Simulation summary

[optB88-vdW//rev-vdW-DF2] dissociation of Al(N(CH₃)₂)2F* into Al(N(CH₃)₂)2* and F* on Al-terminated γ-TiAl(110) (remark: this method puts whole depositions too far uphill): reaction energy (each species adsorbed separately) = 0.51 eV
[r2SCAN+rVV10//rev-vdW-DF2] the reaction MoCl4* + Si* → MoCl3* + SiCl* on Mo(110) (remark: this method puts whole depositions too far uphill): reaction energy (each species adsorbed separately) = 1.15 eV
[optB88-vdW//rev-vdW-DF2] *BH₂Cl → *BH₂ + *Cl over Ir(111) (remark: not checked against measurements): reaction energy (each species adsorbed separately) = -0.07 eV
[r2SCAN+rVV10//rev-vdW-DF2] surface reaction CH₃C(O)CCHC(CCH)CH(C)CH₂_ads → CH₂CH(C)C(CCH)CHC_ads + CH₃CO_ads over Ru(101̄5) (remark: not checked against measurements): reaction energy (each species adsorbed separately) = 0.02 eV
[rev-vdW-DF2] *CH₂CHCHCO → *CHCHCHCO + *H over Rh(111) (remark: not checked against measurements): reaction energy (each species adsorbed separately) = 0.03 eV
[optB88-vdW//rev-vdW-DF2] the reaction SiHI3* → SiHI2* + I* on Si-terminated MnP-type RhSi(011) (axes b < a < c) (remark: not checked against measurements): reaction energy (each species adsorbed separately) = -1.62 eV
[HSE06-D3(BJ)//r2SCAN+rVV10] a-SiO₂ (4.1 OH/nm²), reaction O-H* + Ru(PhEt)(Et-chd) → O-Ru(PhEt)(Et-chd·H)* (Ru(PhEt)(Et-chd) = (1-ethyl-1,4-cyclohexadiene)(ethylbenzene)ruthenium) at a full inhibitor layer of acetic acid (bound by AcOH + OH* → C2H3O2* + H2O; 3.4 per nm²), less one molecule per cell,, slab cell with a surface area of 1.45 nm² (remark: not checked against measurements; a spectator ligand has slipped on or left its metal; one patch of a glass that a learned potential made; the slab has a lower form): reaction energy (from the separated reactants to the adsorbed products) = 0.29 eV
[HSE06-D3(BJ)//r2SCAN+rVV10] Si(100) 2×1 with both atoms of every dimer bearing one F, etch step (*Si)2SiF2 + F2(g) → (*Si)SiF3 + *SiF (F2 breaking the Si-Si back bond; once the site has reacted with 1 F2), A = 1.18 nm² per surface cell (remark: not checked against measurements): reaction energy (from the separated reactants to the product) = -7.19 eV, reaction energy (from the separated reactants to the product, at the best site found) = -7.57 eV
[optB88-vdW//rev-vdW-DF2] reaction Ti(N(CH3)2)2(NH2)Cl2* → Ti(N(CH3)2)2(NH)Cl2* + H* on N/Ti-terminated TiN(100) (remark: this method puts whole depositions too far uphill): reaction energy (each species adsorbed separately) = 0.47 eV
[r2SCAN+rVV10//rev-vdW-DF2] SiHI₃* → SiHI₂* + I* on Ru/Si-terminated RuSi(110) with the CsCl structure (remark: not checked against measurements): reaction energy (each species adsorbed separately) = -1.98 eV
[r2SCAN+rVV10//rev-vdW-DF2] the reaction Ir(cyclo[CCHCHCHCH])(CO)2* → Ir(CO)2* + cyclo[CCHCHCHCH]* on Si-terminated IrSi(011) (axes b < a < c) (remark: this method puts whole depositions too far uphill): reaction energy (each species adsorbed separately) = -0.32 eV
[r2SCAN+rVV10//rev-vdW-DF2] dissociation of CH₃CH* into CH₃C* and H* on Si-terminated hexagonal MoSi₂(101̄1) (remark: not checked against measurements): reaction energy (each species adsorbed separately) = 0.16 eV
[r2SCAN+rVV10//rev-vdW-DF2] surface reaction W(CH₃)Cl₄_ads → WCl₄_ads + CH₃_ads over W(110) (remark: this method puts whole depositions too far uphill): reaction energy (each species adsorbed separately) = -0.75 eV
[optB88-vdW//rev-vdW-DF2] surface decomposition of SiH₂Br₂* to SiHBr₂* + H* on the Si termination of TiSi₂(111) in the C54 phase (remark: not checked against measurements): reaction energy (each species adsorbed separately) = -0.56 eV
[RPBE//rev-vdW-DF2] C6* (chain) → 2 CCC* on Al-terminated Al₃Ti(110), chain-C6: a chain of bare carbon atoms (remark: not checked against measurements): reaction energy (each species adsorbed separately) = -2.01 eV
[r2SCAN+rVV10//rev-vdW-DF2] *CH₂C(OH)CHCO → *CH₂C(O)CHCO + *H over Ni(111) (remark: not checked against measurements): reaction energy (each species adsorbed separately) = -0.63 eV